hexagonal elemental ruthenium (space group P6₃/mmc), jump of one solute Ag atom into a neighboring Ru vacancy, migration path of 2.64 Å, initial-to-final site vector (0.33, 0.67, 0.5) in crystal coordinates
functional: PBEsol + a wind-force scattering model
remark: the same calculation in r2SCAN missed its lab check; its sign is often wrong in transition metals
electromigration wind-force coefficient K, Z*_wind × ρ, with j parallel to the jump vector (negative = force in the direction of electron flow): 24 micro-ohm cm